Calculated properties

Calculations on ordered Si0.5Ge0.5 (Imm2) (-1% (001) biaxial strain) with PBEsol yield a volume of 22.2 Å³/atom.
Experiment gives SnO2 (tetragonal, P42/mnm) a band gap of 3.6 eV. Calculations on anatase-type tin dioxide with PBE0+D3(BJ)-ATM yield a calculated smallest direct gap of 4.430 eV.
Calculations on Mg1 Na1 P1 (P4/nmm) with PET-MAD-S 1.6 (machine-learned potential) yield a shear modulus (Hill average) of 37.29 GPa, a Young's modulus (Hill average) of 86.29 GPa, an elastic constant C11 of 92.47 GPa, an elastic constant C12 of 5.25 GPa, an elastic constant C13 of 22.16 GPa and an elastic constant C33 of 95.11 GPa.
In the lab, AgI (F-43m) shows a = 6.47 Å (cF8) and a density of 5.67 g/cm³ (sphalerite). With PBE, we obtain for γ-silver iodide a lattice constant a of 6.624 Å, a density of 5.365 g/cm³ and a mean distance to the nearest neighbour of 2.868 Å.
With PBEsol, we obtain for Mo1 N3 Ta2 (P-6m2) a bulk modulus of 365 GPa.
With rev-vdW-DF2, we obtain for WMo3Se6Te2 (P3m1) (-1% uniaxial strain along [1-100]) a mean transverse strain of 0.205 %.
Calculations on TaCo2Al (P4/mmm) with MACE-MPA-0 (machine-learned potential) yield a bulk modulus of 207 GPa.
Calculations on Bi1 O6 Pb2 Ta1 (R-3) with PBE yield an electron effective mass of 0.64 m_e.